First-principles data

We ran rev-vdW-DF2 on TaMo2Se2Te4 in P3m1, no. 156 and found that its atomic volume is 24.9 Å³ per atom.
We ran r2SCAN on rhombohedral AlBiO3 and found that its calculated direct gap E_g,dir is 3.475 eV.